| formula | symmetry | system | method | remark | result |
|---|---|---|---|---|---|
| cubic BAs | F-43m | Cr migration by the interstitial mechanism, path: the lowest for long-range travel, charge +1 | PBEsol | not checked against measurements | ΔP_min, lowest principal value of the transition-state elastic dipole tensor less the orientational average of the ground-state one (P > 0 for expansion) -2.0 eV; intermediate principal value of the saddle-point elastic dipole tensor relative to the orientation-averaged ground state (positive = expansive) 8.2 eV; ΔP_max, largest principal elastic dipole of the transition state after subtracting the orientation-averaged ground-state dipole (positive for dilatation of the crystal) 8.2 eV |
| HCHO(ads) → HCO(ads) + H(ads) on chd-precovered (1.9 nm⁻²) Ru(0001) | - | 1.59 nm² cell, chd: 1,3-cyclohexadiene | RPBE//rev-vdW-DF2 | not checked against measurements; an adsorbed state may be short-lived | energy of reaction with all species adsorbed separately -0.48 eV |
| first transition state in the aqueous oxidation of the Si-Ge bond of Si(OH)3-GeH3 (a cluster model of SiGe) by peracetic acid with HF | - | 3 further explicit waters, etchant at 1 mol/L, its parts already together, multistep oxidation; at this point: Si-O forms and H transfer | B3LYP-D4/C-PCM | - | Si-Ge bond distance (bond to the leaving group) 2.386 Å; magnitude of the imaginary vibrational frequency 148 cm⁻¹; Si···O distance for the bond being formed 2.220 Å; bond angle between the attacking and departing groups 85 degrees |
| glassy Ga₂O₃ | - | O atom (bonded to 2 Ga at 1.76 to 1.83 Å), quenched structure 5, no defects | r2SCAN | such values missed their lab check; a learned potential made the glass | ¹⁷O C_Q 5.75 MHz; EFG asymmetry parameter η 0.80 |
| clean 2×1-reconstructed Si₀.₅Ge₀.₅(001) surface | - | band of the Si-H stretch of SiH bonded to two Ge and Si (one mode per cell) at the reacting site after the step SiH3CH3(g) → SiH2CH3* + H* (at the two atoms of one dimer (bare Si and bare Si)), A_cell = 2.5 nm² | rev-vdW-DF2 | not checked against measurements; the product may have lower forms | IR band intensity per simulation cell (electric field along the surface normal) 13 km/mol |
| gas-phase protolysis Ni(EtCp)2 + CH3OH → Ni(CH3O)(EtCp) + EtCpH | - | EtCpH: 1-ethylcyclopentadiene | ωB97M-V//ωB97X-D3(BJ) | this method missed its lab check on transition metals' reaction enthalpies | 298 K reaction enthalpy 96.5 kJ/mol; Gibbs free energy of the products relative to the reactants at 100 °C and 1 bar 83.0 kJ/mol; Gibbs free energy of the products relative to the reactants at 200 °C and 1 bar 79.8 kJ/mol; Gibbs free energy of the products relative to the reactants at 300 °C and 1 bar 76.7 kJ/mol; Gibbs free energy of the products relative to the reactants at 400 °C and 1 bar 73.7 kJ/mol |
| InAlP₂ (space group P-4m2) in which Mg replaces 6.25% of the In atoms (6.8×10²⁰ cm⁻³) | - | ordered alloy phase, periodic dopants in the neutral charge state, undoped r2SCAN lattice vectors, spin-orbit effects omitted | r2SCAN | not checked against measurements | valence band maximum relative to the Fermi level in the undoped crystal with the same hole density and a uniform neutralising background 0.211 eV |
| aqueous etch step in which acetic acid breaks the In-O bond of the In₂O₃ model cluster In(OH)₂(H₂O)-OIn(OH)₂(H₂O) | - | explicit solvation by 3 further H2O, 1 mol dm⁻³ etchant, mechanism in which the metal first coordinates the new ligand | r²SCAN-D4/SMD//B3LYP-D4 | this method missed its lab check; includes the metal's uptake of water; the metal may hold too few waters; forms with a further bridge, which can be much lower, were left out | free energy of the pre-reaction complex with respect to the isolated reactants at 25 °C -83.1 kJ/mol; relative Gibbs energy of TS1 (In-O formation, 25 °C, separated reactants taken as zero) -65.2 kJ/mol; Gibbs energy change at 25 °C from the separated reactants to the first intermediate (bond uncleaved, metal bearing a new group other than water) -101.7 kJ/mol; Gibbs energy of the In–O bond-forming transition state (TS2) at 25 °C measured from the reactants at infinite separation -83.2 kJ/mol; Gibbs free energy of the second intermediate (bond intact, new non-water ligand on the metal) relative to the separated reactants at 25 °C -112.4 kJ/mol; TS3 free energy vs. free reactants (In-O bond rupture, 25 °C) -72.1 kJ/mol |
| zinc blende ZnSe | - | As_{Se}, spin state with total moment 0 μB for defect charge +1 and 1 μB for defect charge 0 | r2SCAN | one vibration describes it poorly; one charge would lose its carrier to a band; from an extrapolated curve; such values missed their lab check | Huang–Rhys factor S for relaxation in charge state +1 from the geometry of charge state 0 16 |
| the reaction CCH2CHCCCHCHC* → CH2CHCCCHCHC* + C* on Ir(100) | - | - | rev-vdW-DF2 | not checked against measurements | energy of reaction with all species adsorbed separately -0.33 eV |
| low-density amorphous structure of InGaZnO₄ at 5.53 grams per cubic centimetre | - | O atom (bonded to 1 In and 3 Zn; 2.95 Å from the defect) at an O vacancy with one H 2.6 Å away (charge -1; as H on metal; the missing O was bonded to 2 In and 1 Zn; the metals nearest to the vacant site are In at 1.5 Å, In at 1.9 Å, Zn at 3.3 Å, Zn at 3.4 Å and Zn at 3.5 Å) | r2SCAN | such values missed their lab check; a learned potential made the glass; the structure isn't a minimum in HSE06; metals trap two of the electrons, and in HSE06 such forms are almost never as stable as charge +1 | ¹⁷O C_Q 2.34 MHz; EFG asymmetry parameter η 0.53 |
| OH-terminated α-cristobalite SiO₂(101) (4.9 single silanols/nm²) | - | etch step (*NH)3SiF + HF(g) + HF(g) → (*NH)2SiF2 + *NH2 + HF(g) (HF breaking the Si-N back bond, with a second HF as the proton's relay; NH in place of three of the site's O neighbours), A = 1.63 nm² per surface cell | rev-vdW-DF2//r²SCAN+rVV10 | not checked against measurements; a proton is already shared or passed in the adsorbed state | E_ads of both molecules together before reaction (negative if bound) -1.11 eV |
| monoclinic zirconium oxide | - | Ba_{Zr}, charge -1, spin 1/2, about C1 symmetry, nucleus: O with 2 Zr at 2.01 to 2.08 Å, 1 O at 2.05 Å and 1 Ba at 2.46 Å, 2.05 Å from the atom with the most spin | PBEsol on HSE06 geometries | this charge is never the stable one | ¹⁷O isotropic hyperfine coupling constant -45.5 MHz; anisotropic ¹⁷O hyperfine coupling constant b (A∥ = a + 2b) -65.9 MHz; ¹⁷O quadrupole coupling constant -5.85 MHz; Voronoi spin population of the atom 0.408 electrons |
| In-Ga-O in the amorphous phase (In:Ga at. ratio 2:1) | - | O atom (bonded to 3 In and 1 Ga at 1.85 to 2.32 Å), quenched structure 5, no defects | HSE06 on r²SCAN geometries | such values missed their lab check; a learned potential made the glass | ¹⁷O C_Q -3.27 MHz |
| Mg at the coincidence interface of Ru(0001) with N-terminated TiN(111) | - | one solute atom per 1.01 nm², matched at 16:13 surface cells, rotated by 13.9°, TiN strained by 0.3% and 0.3% | r2SCAN | this method missed its lab check; an idealized interface, with no sites tried inside the TiN | Rice-Wang strengthening energy per solute atom (positive = strengthening, negative = embrittling), solute remaining on the TiN surface -1.18 eV; segregation-induced change in W_sep per unit area (solute staying on the TiN fracture surface) -0.19 J/m2 |
| argutite (germanium oxide) | - | Au_{Ge}, ground-state structure at each charge state q | HSE06 | not checked against measurements | transition level ε(-/0) measured from the VBM 2.70 eV; dε(0/-1)/dP, referenced to the VBM 13 meV/GPa; d[EC − ε(0/-1)]/dP 39 meV/GPa |
| a-In–Ga–Zn–O with cation ratio In:Ga:Zn = 2:1:2 | - | O atom (bonded to 1 In, 1 Ga and 1 Zn at 1.86 to 2.08 Å), quenched structure 5, no defects | r2SCAN | such values missed their lab check; a learned potential made the glass | ¹⁷O C_Q 5.83 MHz; EFG asymmetry parameter η 0.46 |
| interstitial-type O defect near the boundary of non-crystalline Hf₀.₅Zr₀.₅O₂ on non-crystalline SiO₂ | - | site in a-Hf₀.₅Zr₀.₅O₂ at 5.8 Å from interface no. 2, bound to 2 O in the +2 state and to 1 Hf plus 2 Zr in the -2 state, Fermi energy at the a-Hf₀.₅Zr₀.₅O₂ valence band edge, vs. O₂ molecules | HSE06 | one site in one model; not checked against measurements | E_form(q = 0) 0.88 eV |
| iodine loss from adsorbed SiFI₃ (SiFI₃* → SiFI₂* + I*) on the Si/Ti-terminated C54-TiSi₂(131) slab with bulk axes a < b < c | - | - | rev-vdW-DF2 | this method missed its lab check; an adsorbate has partly split; close to its periodic image, so may depend on the cell's size; it probably has a faster way to split; no saddle, as the path falls straight to the products; the top lies below the separated reactants or products | Ea along the proposed path (from the adsorbed reactant) -0.09 eV |
| 4H-carborundum | #186 | B_{Si}–B_{C} center, 4H polytype, charge 0, Cs symmetry, local vibrational mode: the 2nd highest of 2, mostly of atoms other than the defect's B and B, in a phonon gap | r2SCAN | its lab check passed, but had no case like this | harmonic frequency shift Δω of the defect with a ¹⁰B–¹⁰B pair relative to ¹¹B–¹¹B 2.7 cm⁻¹ |
| h-boron nitride | #194 | Si_{B}–O_{N} center, in the -1 charge state with spin 1/2, roughly C1 point symmetry, at the measured lattice | DD-PBE0 on HSE06 geometries | this charge is never the stable one | total spin population on the B atoms 0.30 electrons; total spin population on the N atoms 0.14 electrons; total spin population on the O atoms 0.08 electrons; total spin population on the Si atoms 0.49 electrons |
| amorphous HfO₂/amorphous In₃GaZn₂O₈ heterostructure | - | Zn atom (bonded to 5 O at 1.89 to 2.25 Å; 3.0 Å from the defect's centre; 1.1 Å into the amorphous In3GaZn2O8 from the interface) at an O vacancy with added NH (charge +6; 0.7 Å into the amorphous In3GaZn2O8 from the interface) in a stack | r²SCAN ΔSCF on HSE06 geometries | atoms' shifts narrowly missed their lab check; one small model of the interface; includes a wider rearrangement of the stack; atoms move off their sites; the passivant doesn't stay bonded at the defect; a lower structure may be missing | Zn 2p core-level shift relative to the same atom in the defect-free structure 1.57 eV |
| hydroxyl-terminated α-Al₂O₃(0001) (15.3 μ-OH/nm²) | - | band of the antisymmetric Al-C stretch of CH3 bonded to Al (the lower in wavenumber of 2 such; 2 modes per cell) at the reacting site after the step O-SiMe3* + Al2Me6 → O-Al2Me5* + SiMe4 (earlier: SiMe3(NMe2) binds at O-H and loses NMe2 as HNMe2), A_cell = 1.4 nm² | rev-vdW-DF2 | the product may have lower forms | mean bond length ⟨r⟩ of the stretching bonds 2.012 Å |
| monoclinic hafnium dioxide | - | C_{O}, Wyckoff position 4e, coordinated by 3 Hf and 1 O at an average distance of 2.19 Å | r²SCAN with HSE06 band edges | an unsure finite-size correction; the host's gap may be too narrow | transition level ε(4+/6+) measured from the VBM 1.95 eV; transition level ε(4+/6+) measured down from the CBM 3.74 eV |